Task: estimate the r2SCAN molecular dynamics result for one impact of a neutral 25 eV Ar atom on silicon (100)-(2×1) whose dimers each carry one OH and one hydrogen, with all OH on one side of the row (incident along the normal, aimed at a point 0.1 Å from the highest Si atom, on a line that passes 0.97 Å from H 2.0 Å above the top and 0.73 Å from O 1.5 Å above the top, slab at 0 K, depths below the host's highest atom, negative above it) (remark: the total energy wasn't well conserved; one trajectory, not a mean).
Answer: gain in potential energy (at 354.4 fs) 11.78 eV and gain in potential energy (at 395.7 fs) 11.61 eV

Q: What does r2SCAN molecular dynamics give for one impact of a neutral 25 eV H atom on a-SiO₂ with 1.4 free OH/nm² (incident along the normal, on a line that passes 0.34 Å from O 0.6 Å below the top and 1.46 Å from Si 1.2 Å below the top, slab at 0 K, depths below the host's highest atom, negative above it) (remark: one trajectory, not a mean; a learned potential made the glass)?
A: The gain in potential energy (at 5.2 fs) is 1.18 eV, the gain in potential energy (at 6.2 fs) is 0.22 eV, the gain in potential energy (at 15.8 fs) is 1.11 eV, the gain in potential energy (at 26.4 fs) is 3.57 eV, the gain in potential energy (at 37.8 fs) is 2.57 eV and the gain in potential energy (at 48 fs) is 2.30 eV.

Q: What does r2SCAN molecular dynamics give for one impact of a neutral 25 eV Ar atom on β-Si₃N₄(0001) carrying 6.0 nm⁻² NH₂ and 6.0 nm⁻² NH, NH₂-to-Cl exchanged at 6.0 nm⁻² (incident along the normal, on a line that passes 0.08 Å from H 0.7 Å above the top and 0.49 Å from N 0.1 Å below the top, slab at 0 K, depths below the host's highest atom, negative above it) (remark: one trajectory, not a mean)?
A: The gain in potential energy (at 35.9 fs) is 11.78 eV, the gain in potential energy (at 44.3 fs) is 10.49 eV, the gain in potential energy (at 87.8 fs) is 14.21 eV, the gain in potential energy (at 123.7 fs) is 12.33 eV, the gain in potential energy (at 169.5 fs) is 7.88 eV and the gain in potential energy (at 199.6 fs) is 8.87 eV.

Q: What does r2SCAN molecular dynamics give for the recoil ejection of In from the surface of reconstructed OH-terminated amorphous InGaZnO₄ (kick along the outward normal to the In atom, which has 6 In-O bonds to the surface and lies 2.19 Å below the highest atom, 1.16 nm² cell at 0 K, one trajectory after a recoil of 10.3 eV) (remark: may be off, as the trajectory didn't conserve energy well; a learned potential made the glass)?
A: The gain in potential energy (at 181.18 fs) is 7.18 eV, the gain in potential energy (at 238.18 fs) is 7.17 eV and the gain in potential energy (at 289.18 fs) is 7.08 eV.

Task: estimate the r2SCAN molecular dynamics result for one impact of a neutral 25 eV Ar atom on hydroxylated monoclinic HfO2(-111), with 2.3 terminal OH and 2.3 bridging OH per nm² (incident along the normal, on a line that passes 0.89 Å from O 1.8 Å below the top and 1.97 Å from O 1.3 Å below the top, slab at 0 K, depths below the host's highest atom, negative above it) (remark: the total energy wasn't well conserved; one trajectory, not a mean).
Answer: gain in potential energy (at 201 fs) 10.14 eV and gain in potential energy (at 527.6 fs) 6.47 eV

Task: estimate the r2SCAN molecular dynamics result for the recoil ejection of Al from the surface of initially bare Al(110), then modified (added O: 2.2 per nm²) (kick along the outward normal to the Al atom, which has 6 Al-Al and 2 Al-O bonds to the surface and lies 1.29 Å below the highest atom, 0.90 nm² cell at 0 K, one trajectory after a recoil of 8.335 eV).
Answer: gain in potential energy (at 7.16 fs) 1.36 eV, gain in potential energy (at 15.94 fs) 1.37 eV, gain in potential energy (at 24.91 fs) 1.42 eV, gain in potential energy (at 36.33 fs) 3.75 eV, gain in potential energy (at 48.25 fs) 4.21 eV and gain in potential energy (at 58.51 fs) 3.29 eV

Task: estimate the r2SCAN molecular dynamics result for the recoil ejection of Cl from the surface of initially bare TiN(111), ending in Ti, then modified (N replaced by 3 Cl: 3.2 per nm²) (kick along the outward normal to the Cl atom, which has 3 Cl-Ti bonds to the surface and is outermost, 0.93 nm² cell at 0 K, one trajectory after a recoil of 5.047 eV).
Answer: gain in potential energy (at 107.48 fs) 3.85 eV

Task: estimate the r2SCAN molecular dynamics result for the recoil ejection of SiF3 from the surface of Si₀.₅Ge₀.₅(100)-(2×1):H surface (initially one H per dimer atom) with HF added at a coverage of 4.9 nm⁻² (kick along the outward normal to the group SiF3 as a whole, which has 1 Si-Ge bond to the surface and whose Si lies 1.44 Å below the highest atom, 1.22 nm² cell at 0 K, one trajectory after a recoil of 4.797 eV) (remark: may be off, as the trajectory didn't conserve energy well).
Answer: gain in potential energy (at 16.3 fs) 0.21 eV, gain in potential energy (at 31.3 fs) 0.62 eV, gain in potential energy (at 49.3 fs) 1.05 eV, gain in potential energy (at 68.8 fs) 1.35 eV, gain in potential energy (at 92.8 fs) 1.58 eV and gain in potential energy (at 124.3 fs) 2.07 eV